An O vacancy (charge 0; 5.9 Å into the monoclinic HfO2 from the interface; nearest its centre are Hf at 2.0 Å, Hf at 2.0 Å and Hf at 2.1 Å) in a stack of HfO₂ (monoclinic, (001) orientation) on SiO₂ (amorphous) was studied in PBEsol on HSE06 geometries (remark: atoms' shifts narrowly missed their lab check; one small model of the interface), where its defect-induced Hf 4f BE shift without final-state effects (mean of 2 atoms 2.0 Å from the defect center) equals -0.01 eV, its defect-induced Hf 4f core-level binding-energy shift without final-state effects, for an individual atom 2.1 Å from the defect centre equals -0.29 eV, its defect-induced O 1s BE shift without final-state effects (mean of 2 atoms 2.5 Å from the defect center) equals 0.17 eV, its defect-induced O 1s core-level binding-energy shift without final-state effects, for an individual atom 2.6 Å from the defect centre equals 0.18 eV, its defect-induced O 1s core-level binding-energy shift without final-state effects, for an individual atom 2.7 Å from the defect centre equals 0.09 eV and its defect-induced O 1s core-level binding-energy shift without final-state effects, for an individual atom 2.8 Å from the defect centre equals 0.09 eV.